monoclinic SiAsSe (C2/m) by r²SCAN+rVV10 → density 4.14 g/cm³, energy above competing phases 57 meV/atom, cohesive energy 3.78 eV/atom
rock-salt cerium mononitride by r2SCAN meta-GGA (remark: the magnetic order is undecided) → largest atomic moment 0.60 μB, magnetisation 0.25 T, size of the spin polarisation at Fermi level 66 %, lead of parallel spins over the best other order 3 meV per magnetic atom
tetragonal Ga₄Ag₈Sr (I4/mmm) by the RPA on the volume (on r²SCAN's orbitals) → volume by the RPA 18.07 Å³ per atom
orthorhombic Mn₂NbB₄ (Immm) by r2SCAN meta-GGA → density 6.58 g/cm³, energy above competing phases -9 meV/atom, cohesive energy 5.98 eV/atom, states at Fermi level 0.25 per eV per atom
orthorhombic SnGeO₄ (Cmmm) by HSE06 hybrid DFT → theoretical least direct gap 2.97 eV, theoretical band gap with spin-orbit coupling 2.97 eV
monoclinic IrSc₃C₄ (C2/m) by r2SCAN meta-GGA → theoretical band gap 0.00 eV
rhombohedral Th₈Nd₃ (R3̄m), (011̄5)-oriented surface by r2SCAN meta-GGA → surface energy 1.08 J/m²
cubic Ti₄As₃ (I4̄3d), (100)-oriented surface by DFT (PBEsol) → surface energy 1.51 J/m²
monoclinic Co₄SrO₈ (C2/m) by r²SCAN+U → shear modulus 54 GPa, Young's modulus 137 GPa
hexagonal AlNb₄C₂ (P6₃/mmc) by r2SCAN meta-GGA → volume 14.4 Å³ per atom
monoclinic V₈MgO₂₀ (Pm) by r²SCAN+rVV10 → density 3.53 g/cm³, energy above competing phases 45 meV/atom, cohesive energy 5.95 eV/atom, states at Fermi level 0.24 per eV per atom
SrLa2Y2O7 (Cmc21) by HSE06 hybrid DFT → theoretical least direct gap 5.84 eV, density 5.64 g/cm³, energy above competing phases 37 meV/atom
Cu3InO6 (Cmmm) by DFT (HSE06) → band gap of the HSE06 run from which G0W0 starts 1.84 eV
tetragonal Cd₈AgMg₂ (P4/mmm), (102)-oriented surface by r2SCAN meta-GGA → work function 3.86 eV
tetragonal Bi₂ZnTi₄ (I4/mcm) by r²SCAN+rVV10 → ratio of the density of states at the Fermi level to its mean on the emptier side 0.76, mean density of states on the emptier side 0.83 per eV per atom
Sr2MgH6 (P-3m1) by HSE06 hybrid DFT → theoretical least direct gap 4.15 eV